First-principles data

Formula	Symmetry	Theory	Result
calcium platinum silicide CaPtSi<sub>3</sub>	No. 107	r2SCAN	density 6.03 g/cm3; E<sub>coh</sub> per atom 5.04 eV atom⁻¹; DOS at the Fermi level 0.27 per eV per atom
K<sub>2</sub>Au<sub>3</sub>Tl intermetallic	No. 51	PBE	density 8.15 g/cm3; E<sub>hull</sub> (compound itself excluded from the hull) -5 meV/atom; E<sub>coh</sub> per atom 2.44 eV atom⁻¹; DOS at the Fermi level 0.109 per eV per atom